Q: What does hybrid DFT (HSE06) give for CuMg4Zn12Be2AlTe20 (space group I-4)?
A: The calculated Eg is 2.28 eV.

Task: estimate the DFT (r2SCAN) result for the TlTaO3 (111) surface (space group Fd-3m) (remark: may be polar).
Answer: surface formation energy 1.09 J/m2

Q: What does rev-vdW-DF2 give for ZrNiGe half-Heusler?
A: The formation energy per atom is -0.81 eV atom⁻¹.

Q: What does DFT (r2SCAN) give for ZnSnP2 (space group Cm)?
A: The crystal density is 4.51 g cm⁻³, the energy above the convex hull of competing phases is 25 meV per atom and the cohesive energy per atom is 3.13 eV atom⁻¹.
Measurements on ZnSnP2 (chalcopyrite, I-42d) find a density of 4.52 g/cm³ (298 K, X-ray).